With r2SCAN with half a core hole, we obtain for an O atom (neighbours Ga at 1.90 Å (which has 4 O), Ga at 2.06 Å (5 O), In at 2.17 Å (5 O), In at 2.27 Å (5 O); 3.26 Å from the defect) at an O vacancy (charge +2; the missing O was bonded to 1 In, 1 Ga and 2 Zn; nearest metals Zn at 2.1 Å, Zn at 2.2 Å, Ga at 2.2 Å, In at 2.3 Å and Ga at 2.9 Å) in amorphous InGaZnO4 (cooled at 3 K/ps) (1 eV broadening, energy scale calibrated to ZnO's measured peak) (remark: such values missed their lab check; a learned potential made the glass) an oxygen K-edge photoabsorption onset (defined by σ reaching 0.25 Mb) of 532.10 eV, an E$_{centroid}$ (O K-edge XAS, 528–548 eV) of 538.86 eV, a photon energy of the 1st of 3 absorption maxima at the oxygen K edge of 533.8 eV, an O K-edge XAS peak position (peak 2 of 3) of 537.3 eV and an E$_{peak}$ (O K-edge absorption, peak 3 of 3) of 545.5 eV. With LAK on r2SCAN geometries, we obtain for an O vacancy (charge +1; the missing O was bonded to 2 Ga and 1 Zn; nearest metals Ga at 1.8 Å, Zn at 2.4 Å, Ga at 3.0 Å, Ga at 3.1 Å and Ga at 3.2 Å) in Ga-Zn-O in the amorphous phase (Ga:Zn at. ratio 2:1) (remark: not checked against measurements; a learned potential made the glass; this form is never the stable one in HSE06) a standard deviation σ of the entire In, Ga and H hyperfine pattern in ESR of 137.2 mT, an rms EPR linewidth ΔB$_{rms}$ (whole pattern, In, Ga and H hyperfine structure, top-contributing nucleus left out) of 3.0 mT and an effective fraction of the ~170-atom cell over which the spin is delocalised (participation ratio) of 0.022. Calculations on a single Rh adatom at an Ta-substituted B-type step of Rh(111), with every second edge atom replaced by Ta with transition-state theory on PBEsol (remark: the same calculation in r2SCAN+rVV10 missed its lab check on barriers; the added element's arrangement is assumed) yield a hop-over (roll-over) step-descent rate per path at 25 °C of 2700 s⁻¹, a hop-over (roll-over) step-descent rate per path at 100 °C of 160000 s⁻¹, a hop-over (roll-over) step-descent rate per path at 250 °C of 1.7e+07 s⁻¹ and a hop-over (roll-over) step-descent rate per path at 400 °C of 2.3e+08 s⁻¹. With r2SCAN+rVV10, we obtain for an unsupported 6-cation-layer (101) slab cleaved from ferroelectric o-HfO$_{2}$ (Pca21) (c-axis polarization, per 36 Å² cell: 1 extra OH⁻ on the positive side, 1 extra H⁺ on the negative side) (remark: not checked against measurements) a mean bond distance from O to its 2 nearest-neighbor cations at the surface the polarization points toward of 2.02 Å, an average Bader charge of O_2c on the P+ surface of -1.28 e, a mean bond distance from O to its 3 nearest-neighbor cations at the surface the polarization points toward of 2.16 Å, an average Bader charge of O_3c on the P+ surface of -1.32 e, a ⟨d(M–OH)⟩ for μ_2-OH on the P+ face of 2.20 Å and a ⟨q$_{Bader}$⟩ for OH coordinated by 2 cations on the positive polar face of -0.69 e. With HSE06 on r2SCAN geometries (VASP), we obtain for phosphorus occupying the carbon site at a triple Shockley fault with (5,3) stacking on the (0001) plane of SiC in P6$_{3}$mc (4H polytype, Zhdanov notation read towards the Si face, charge state +1) (remark: not checked against measurements; uncertain by about 0.01 eV from the potential step across the fault) an energy change on moving the guest from a bulk cubic site on its lower-energy side of the polar fault to the site nearest the fault plane (negative if bound) of 0.228 eV and an energy change on moving the guest from a bulk cubic site on its lower-energy side of the polar fault to the lowest-energy site near the fault (negative if bound) of 0.100 eV. With transition-state theory on rev-vdW-DF2//r2SCAN+rVV10, we obtain for the reaction Ru(tmm)(CO)3 → Ru(tmm)(CO)2* + CO (Ru(tmm)(CO)3 = tricarbonyl(trimethylenemethane)ruthenium) at a full inhibitor layer of acetylacetone (enol) (bound by Hacac + OH* → C5H7O2* + H2O; 2.0 per nm²), less one molecule per cell, on a-TiO$_{2}$ with an OH site density of 4.1 sites/nm² (1.46 nm² supercell, gas pressure 10 Pa) (remark: not checked against measurements; from a constrained structure, not a true saddle; one patch of a glass that a learned potential made; with estimated vibrations) a log10(r$_{net}$ / s⁻¹) per site at 150 °C, competing reactions neglected of -15.4, a log10(r$_{net}$ / s⁻¹) per site at 250 °C, competing reactions neglected of -12.6 and a log10(r$_{net}$ / s⁻¹) per site at 350 °C, competing reactions neglected of -10.7. Calculations on HfO$_{2}$ in the monoclinic P21/c structure, Si content 6.25% of cation sites, uncompensated oxygen-vacancy content 1.56% of oxygen sites (zero stress, one Hf$_{30}$Si$_{2}$O$_{63}$ special quasirandom structure (SQS)) with HSE06 (remark: not checked against measurements) yield a one third of the trace of the static dielectric tensor at fixed strain of 17.2, an average high-frequency dielectric constant ε$_{∞}$ of 4.28, a smallest principal static relative permittivity, strain-clamped of 14.7, an intermediate principal component of the static permittivity tensor (clamped) of 17.4 and a largest principal static dielectric constant at fixed strain of 19.5. Calculations on the reaction RuCp2 → Ru(C5H5)* + C5H5* (with further changes of bonds, opening one of the surface's Si-Si bonds; RuCp2 = bis(cyclopentadienyl)ruthenium) on Si(100)-(2×1), with one H on each dimer atom (1.18 nm² cell) with rev-vdW-DF2//r2SCAN+rVV10 (remark: r2SCAN+rVV10 missed its lab check on barriers; a higher saddle may lie on the way; other bonds change too; the saddle covers only part of the step) yield an E$_{TS}$ − E$_{IS}$, with the adsorbed state as initial state (IS) of 2.36 eV and a saddle-point energy relative to the isolated reactants of 1.83 eV. Calculations on Ru at the coincidence interface of Cu(111) with C-terminated 3C-SiC(-1-1-1) (substituting on the most compressed Cu site, one solute atom per 0.72 nm², matched at 13:9 surface cells, rotated by 13.9°, SiC strained by -1.4% and -1.4%) with r2SCAN (remark: not checked against measurements; an idealized interface, with no sites tried inside the SiC) yield a segregation energy from substitutional solution in bulk copper (negative when the solute is bound) of 0.18 eV. Calculations on a Cl atom (bonded to Ti; one of 4 alike) of intact adsorbed TiCl4 on amorphous Al2O3 with 7.2 OH per nm² (coverage 0.90 per nm²) with HSE06 ΔSCF on r2SCAN+rVV10 geometries (remark: not checked against measurements; one small patch, and a learned potential made the glass; the surface is metastable, as it has a lower form) yield a Cl 2p3/2 binding energy shift relative to Cl bonded to Ti in gas-phase TiCl$_{4}$ of -2.42 eV. With transition-state theory on r2SCAN+rVV10, we obtain for the reaction HfCpCl3 → C5H4Cl3Hf* + H* (by C-H scission; HfCpCl3 = trichloro(cyclopentadienyl)hafnium) at a full inhibitor layer of aniline (bound by aniline → C6H6N* + ½ H2; 2.0 per nm²) on pristine W(110) (1.48 nm² supercell, gas pressure 10 Pa) (remark: not checked against measurements; with estimated vibrations) an Arrhenius activation energy referenced to the adsorbed state at 250 °C of 0.36 eV, a lg(A/s⁻¹) for the forward reaction of the adsorbed reactant, T = 250 °C of 13.1, a common logarithm of the forward reaction rate coefficient (per second, from the adsorbed state) at 250 °C of 9.6, a log10 of the backward rate constant (s⁻¹) at 250 °C of 9.3 and a log10 of the reactive sticking probability at 250 °C of -0.1. Calculations on a Hf atom (in C12H30HfN3; bonded to 3 N, and to 2 O of the surface) of the adsorbed product of the step O-H* + Hf(NEt2)4 → O-Hf(NEt2)3* + HNEt2 on α-cristobalite SiO$_{2}$ (101) with silanol number α$_{OH}$ = 4.9 nm⁻² (single silanols) (at a coverage of 0.61/nm²) with r2SCAN+rVV10 (remark: the product may have lower forms) yield a shortest Hf–N bond length of 2.02 Å, a largest bond length d(Hf–N) of 2.12 Å, a min. Hf-O bond length (to surface) of 1.99 Å, a d$_{max}$(Hf–O_surf) of 2.52 Å and a Δz above the uppermost heavy atom of the adsorbate-free surface of 1.4 Å. Calculations on oxygen adatom on bromine-precovered molybdenum (110) (5.3 × 10¹⁴ Br atoms/cm²) (periodic surface cell of 1.12 square nanometres) with rev-vdW-DF2 yield a shortest adsorbate-to-substrate O–Mo bond distance of 2.01 Å. With optB88-vdW//rev-vdW-DF2, we obtain for an adlayer of dmap on Al-terminated θ-CuAl2(001) (1.83 nm² cell, dmap: 1-dimethylamino-2-propoxide) (remark: not checked against measurements; lies above a mixture of thinner and denser layers in rev-vdW-DF2) a ΔE$_{f}$ per adsorbate at θ = 3.3 nm⁻² (ref. CH$_{4}$(g), H$_{2}$O(g), NH$_{3}$(g), H$_{2}$(g)) of 2.60 eV. Calculations on the gas-phase reaction Zn(OEt)2 → Zn(OH)(OEt) + C2H4 with ωB97M(2)//PBE0-D3(BJ) (remark: not checked against measurements) yield a heat of reaction at 298 K (ΔH, negative if exothermic) of 50.9 kJ/mol. Calculations on a surface Ge atom (bonded to 3 Ge, and to N of the adsorbate; level with the adsorbate-free surface's top heavy atom) beside the adsorbed product of the step Ge-H* + SiMe3(NMe2) → Ge-NMe2* + SiHMe3 on H-terminated Ge(100)-(2×1) (one H per dimer atom) (at a coverage of 0.78/nm²) with HSE06 ΔSCF on r2SCAN+rVV10 geometries (remark: a 3p hole stands in for the 3d one; the product may have lower forms) yield a Ge 3d5/2 BE (vs. E$_{vac}$ of the adsorbate-free surface, one-point calibration to experiment) of 33.98 eV and a Ge 3d5/2 binding energy shift relative to the substrate peak of 0.28 eV. With r2SCAN+rVV10, we obtain for the polar Pca2₁ phase of HfO$_{2}$ with 6.25 cat.% Y and compensating vacancies on 1.56% of O sites ((111) epitaxial film, -3% biaxial strain, alloy modeled by one Hf$_{30}$Y$_{2}$O$_{63}$ SQS) an average effective coordination number of Y of 6.4, an average bond length l$_{av}$ of Y of 2.231 Å, an average effective coordination number of Hf of 6.7, an average bond length l$_{av}$ of Hf of 2.107 Å, an average effective coordination number of O of 3.4 and an average bond length l$_{av}$ of O of 2.111 Å. Calculations on CrB$_{4}$ in Immm (r2SCAN-relaxed structure, a < b < c) with r2SCAN (remark: the lattice has imaginary phonons at 295 K in one or more functionals) yield a mean Fermi velocity v$_{F}$ of 4.83 ×10⁵ m/s. Calculations on the reaction [C5H14NSi]* + Hf(OiPr)4 → OiPr* + [C5H14NSi]Hf(OiPr)3* (Hf(OiPr)4 = tetraisopropoxohafnium) at a full inhibitor layer of (dimethylamino)trimethylsilane (bound by SiMe3(NMe2) → SiC5H14N* + ½ H2; 1.9 per nm²) on bare Ru(0001) (1.57 nm² cell) with rev-vdW-DF2//r2SCAN+rVV10 (remark: not checked against measurements) yield a reaction energy with the products still adsorbed, referenced to the separated reactants of 0.51 eV. Calculations on the 10 non-hydroxyl O atoms (those within 4 Å of the defect) at interstitial H (charge +1; as a hydroxyl; nearest metals Zn at 2.5 Å, Zn at 2.7 Å, In at 2.7 Å, Zn at 2.7 Å and Ga at 2.8 Å) in amorphous In-Ga-Zn oxide (In:Ga:Zn = 1:3:6) with r2SCAN (remark: not checked against measurements; a learned potential made the glass; includes a lasting rearrangement of the glass; without the cell's charged background, about 0.2 eV higher per unit of positive charge) yield an initial-state ⟨E$_{B}$(defect) − E$_{B}$(no defect)⟩ for the O 1s level of the same atoms of 0.09 eV. Calculations on a random distribution of tungsten vacancies in W$_{2}$N in I4$_{1}$/amd (3.1 defects per 100 lattice sites, i.e. 5% of the W sublattice) with PBEsol yield a closest N···N contact of 2.65 Å, a closest N···W contact of 1.96 Å and a closest W···W contact of 2.60 Å. Calculations on a Si dangling bond back-bonded to three Si atoms near the HfSiO$_{4}$/Si(001) interface (0.6 Å into the Si from interface 1, the upper (001) face of Si against HfSiO4, total charge 0, reaction: Si• + H2O → Si-OH + H) with LC-ωPBE (remark: one path at one site in one model; the released atom ends up bonded, not free; an end point may not be fully relaxed; more than one step, with one saddle converged; the path dips below its end; the products have a lower arrangement; not checked against measurements) yield an activation energy for the reverse reaction, E$_{a}$,r of 0.78 eV. Calculations on a-InGaZnO (In:Ga:Zn = 2:3:1) with one O atom replaced by N (O site, original bond lengths 1.98 Å (Ga) and 2.14, 2.20, 2.28 Å (In)) with DD-PBE0 (remark: a learned potential made the glass; not checked against measurements, and a related check on crystals missed; a single hole may be bound too weakly; one site in one model) yield a (+/0) CTL below the CBM of 0.63 eV, a (0/−) CTL below the CBM of 1.88 eV, a (+/0) CTL above the VBM of 2.85 eV and a (0/−) CTL above the VBM of 1.59 eV. With RPBE, we obtain for S at the Σ9 (111)/(-1-15)[1-10] asymmetric tilt grain boundary in fcc Cu (solute coverage 1.0 atoms/nm²) (remark: the same calculation in r2SCAN missed its lab check; a lower structure may exist) a min. E$_{seg}$, E(most stable segregation site) − E(most stable site in bulk Cu) of -0.54 eV.